Calculated properties

When a freestanding HfO₂ membrane with (011) faces and 8 cation layers, derived from the polar oIII polymorph (Pca2_1) (polarized along c, with F⁻ adsorbates on the positive surface and fluorine substituted for oxygen on the negative, each at a coverage of 2 per 37 Å²) is calculated with r2SCAN+rVV10 (remark: not checked against measurements; it may have no barrier to the lower form; only metastable), the interlayer relaxation between cation layers 1 and 2 relative to the bulk (numbered from the positive polar surface) is -15.5 %, the interlayer relaxation between cation layers 2 and 3 relative to the bulk (numbered from the positive polar surface) is 3.7 %, the interlayer relaxation between cation layers 3 and 4 relative to the bulk (numbered from the positive polar surface) is -5.1 %, the interlayer relaxation between cation layers 4 and 5 relative to the bulk (numbered from the positive polar surface) is -3.7 %, the interlayer relaxation between cation layers 5 and 6 relative to the bulk (numbered from the positive polar surface) is -3.9 % and the interlayer relaxation between cation layers 6 and 7 relative to the bulk (numbered from the positive polar surface) is 1.6 %.
When a T-phase (P42/nmc) ZrO₂ (101) film with 3 layers of metal ions and vacuum on both sides (pristine surface, indexed using lattice parameters 3.6, 3.6 and 5.2 Å) is calculated with r2SCAN+rVV10 (remark: this method missed its lab check), the surface relaxation of the metal-layer spacing d_1,2 compared with the bulk crystal (first layer outermost, mean of both surfaces) is -1.8 %.
We ran r2SCAN+rVV10 on a T-phase (P42/nmc) Hf₀.₅Zr₀.₅O₂ (001) film with 6 layers of metal ions and vacuum on both sides (indexed on a 3.6 × 3.6 × 5.2 Å cell, Hf and Zr in alternate planes, at +3% biaxial strain, bare, held to its symmetry) (remark: this method missed its lab check; keeps its phase only while its symmetry is held) and found that its surface relaxation of the metal-layer spacing d_1,2 compared with the bulk crystal (first layer outermost, mean of both surfaces) is 2.5 %, its surface relaxation of the metal-layer spacing d_2,3 compared with the bulk crystal (first layer outermost, mean of both surfaces) is 1.9 % and its surface relaxation of the metal-layer spacing d_3,4 compared with the bulk crystal (first layer outermost, mean of both surfaces) is 0.6 %.
We ran r2SCAN+rVV10 on free-standing SnO₂(001) (α-PbO₂-type parent phase, Pbcn, No. 60, thickness of 4 cation layers) (pristine surface, indexed using lattice parameters 4.7, 5.7 and 5.2 Å) (remark: this method missed its lab check; it may have no barrier to the lower form; only metastable) and found that its relative change in interlayer spacing from the bulk value for cation layers 1 and 2 (layer 1 at the face with the higher vacuum level) is -1.0 %, its relative change in interlayer spacing from the bulk value for cation layers 2 and 3 (layer 1 at the face with the higher vacuum level) is 2.1 % and its relative change in interlayer spacing from the bulk value for cation layers 3 and 4 (layer 1 at the face with the higher vacuum level) is 0.3 %.
We ran r2SCAN+rVV10 on a free-standing (110) film of 10 cation layers cut from zinc blende (F-43m) ZnO (pristine surface, indexed using lattice parameters 4.5, 4.5 and 4.5 Å) (remark: this method missed its lab check) and found that its surface relaxation of the metal-layer spacing d_1,2 compared with the bulk crystal (first layer outermost, mean of both surfaces) is -17.4 %, its surface relaxation of the metal-layer spacing d_2,3 compared with the bulk crystal (first layer outermost, mean of both surfaces) is 4.5 %, its surface relaxation of the metal-layer spacing d_3,4 compared with the bulk crystal (first layer outermost, mean of both surfaces) is -1.9 %, its surface relaxation of the metal-layer spacing d_4,5 compared with the bulk crystal (first layer outermost, mean of both surfaces) is 1.1 % and its surface relaxation of the metal-layer spacing d_5,6 compared with the bulk crystal (first layer outermost, mean of both surfaces) is -0.8 %.
When a β-Ga₂O₃(001) slab in vacuum (4 cation layers, bulk space group C2/m) (pristine surface, indexed using lattice parameters 12.2, 3.0 and 5.8 Å) is calculated with r2SCAN+rVV10 (remark: this method missed its lab check; it may have no barrier to the lower form; only metastable), the relative change in interlayer spacing from the bulk value for cation layers 1 and 2 (layer 1 at the face with the higher vacuum level) is 1.5 %, the relative change in interlayer spacing from the bulk value for cation layers 2 and 3 (layer 1 at the face with the higher vacuum level) is 2.1 % and the relative change in interlayer spacing from the bulk value for cation layers 3 and 4 (layer 1 at the face with the higher vacuum level) is 6.1 %.